First-principles data

[HSE06] C-type Y2O3, Zn incorporated on the Y sublattice, charge 0, spin 1/2, on the Y site with 6 O at a mean 2.28 Å, about C1 symmetry, nucleus: Y with 6 O at 2.23 to 2.37 Å, 2.37 Å from the atom with the most spin (remark: a lower, rearranged state exists; the isotropic part lacks core polarization): smallest-magnitude principal component of A(⁸⁹Y) = 4.92 MHz, ⁸⁹Y hyperfine A-tensor eigenvalue of second-largest magnitude = 5.02 MHz, ⁸⁹Y HFC principal value (largest in magnitude) = 5.56 MHz
[HSE06] quartz-type GeO2, Al incorporated on the Ge sublattice adjacent to Y incorporated on the Ge sublattice, charge -1, spin 1/2, about C1 symmetry, nucleus: Y with 4 O at 2.07 to 2.22 Å, part of the defect, 2.22 Å from the atom with the most spin (remark: the isotropic part lacks core polarization): smallest-magnitude principal component of A(⁸⁹Y) = 4.90 MHz, ⁸⁹Y hyperfine A-tensor eigenvalue of second-largest magnitude = 9.44 MHz, ⁸⁹Y HFC principal value (largest in magnitude) = 9.63 MHz
[HSE06] hexagonal La2O3 (P-3m1), Al on La's site next to Y on La's site, charge -1, spin 1/2, about Cs symmetry, nucleus: Y with 7 O at 2.20 to 2.99 Å and 1 Al at 3.19 Å, part of the defect and with the most spin (remark: the isotropic part lacks core polarization): smallest-magnitude principal component of A(⁸⁹Y) = -6.71 MHz, ⁸⁹Y hyperfine A-tensor eigenvalue of second-largest magnitude = -7.51 MHz, ⁸⁹Y HFC principal value (largest in magnitude) = -10.5 MHz
[HSE06] HfZrO4 (Pc), Ti on Hf's site next to Y on Zr's site, polar orthorhombic phase, Hf and Zr in alternate (001) planes, charge 0, spin 1/2, about C1 symmetry, nucleus: Y with 8 O at 2.16 to 3.02 Å, part of the defect, 2.38 Å from the atom with the most spin (remark: hardly checked against measurements for such a metal; a lower, rearranged state exists; the isotropic part lacks core polarization): smallest-magnitude principal component of A(⁸⁹Y) = -0.27 MHz, ⁸⁹Y hyperfine A-tensor eigenvalue of second-largest magnitude = 1.09 MHz, ⁸⁹Y HFC principal value (largest in magnitude) = 1.16 MHz
[HSE06] HfSiO4 (I4_1/amd), antisite Si on the Hf sublattice adjacent to Y incorporated on the Hf sublattice, charge 0, spin 1/2, about Cs symmetry, nucleus: Y with 8 O at 2.20 to 2.50 Å, part of the defect, 2.5 Å from the atom with the most spin (remark: a lower, rearranged state exists; the isotropic part lacks core polarization): smallest-magnitude principal component of A(⁸⁹Y) = 2.67 MHz, ⁸⁹Y hyperfine A-tensor eigenvalue of second-largest magnitude = 2.84 MHz, ⁸⁹Y HFC principal value (largest in magnitude) = 2.91 MHz